{"compound": "cubic Sc4C3 (scandium carbide)", "space_group": "No. 220", "system": "+0.5% biaxial strain in the (001) plane", "method": "MS2", "calculated E_g^dir [eV]": 0.581}
{"compound": "rhombohedral intermetallic IrCo2PdGa4", "space_group": "No. 166", "method": "DFT-PBEsol", "average volume per atom [Å³/atom]": 13}
{"compound": "M-type TaLuO4", "space_group": "No. 15", "system": "+2% biaxial strain in the (100) plane, other dimensions held", "method": "DFT-HSE06", "remark": "doubtful", "conduction-band effective mass [m₀]": 1.33}
{"compound": "Mn4Al", "space_group": "I4/m", "method": "r2SCAN-L", "remark": "doubtful: it includes the strain energy of another functional's geometry", "enthalpy of formation [eV per atom]": 0.0}